Calculations on an O atom (bonded to 1 In and 2 Ga; 2.59 Å from the defect) at an O vacancy holding two H (charge +2; as one H on metal and a hydroxyl; the missing O was bonded to 1 In and 2 Ga; nearest metals Ga at 1.8 Å, In at 2.2 Å, Ga at 2.5 Å, Ga at 3.4 Å and Ga at 3.8 Å) in amorphous 2:3:1 indium-gallium-zinc oxide with HSE06 on r2SCAN geometries (remark: such values missed their lab check; a learned potential made the glass) yield a ¹⁷O quadrupolar coupling constant C_Q of 4.41 MHz.